tetragonal Mg3Ir2Ag [P4/mmm, No. 123] by BEEF-vdW → formation energy -0.3 eV per atom
PbS2 [I4/mcm], +3.6% uniaxial strain along [100] by DFT-PBEsol → energy relative to the unstrained cell 3.462 meV/atom, uniaxial stress, positive in tension 1.369 GPa
rhombohedral Al5N2AsSb2 [R3m, No. 160] by PET-OMAD-S (machine-learned potential) → volume 18 Å³ per atom
Ag2ZnSiS2Se2 [Fmm2] by MACE-MPA-0 (machine-learned potential) → bulk modulus 52 GPa